Simulation summary

compound	space group	theory	remark	result
SrCaRuH6 (strontium calcium ruthenium hydride)	No. 216	r²SCAN	-	one-third of the trace of the high-frequency dielectric tensor 4.157; mean long-wavelength refractive index 2.039; birefringence n∥ − n⊥ relative to the optic axis 0.000
Cs2Hg2Br2I3Cl	Pm	r²SCAN	-	one-third of the trace of the high-frequency dielectric tensor 3.323; mean long-wavelength refractive index 1.823
CsAuO2 (cesium gold oxide)	No. 63	r²SCAN	-	one-third of the trace of the high-frequency dielectric tensor 3.358; mean long-wavelength refractive index 1.833
Y2BiSbS6	No. 6	r²SCAN	doubtful	one-third of the trace of the high-frequency dielectric tensor 8.681; mean long-wavelength refractive index 2.946